1. LaMnSbO6 [P312]: r2SCAN, from the elastic constants longitudinal sound speed of a polycrystal 6.36 km/s, shear sound speed of a polycrystal 3.25 km/s, Debye temperature from the elastic constants 453 K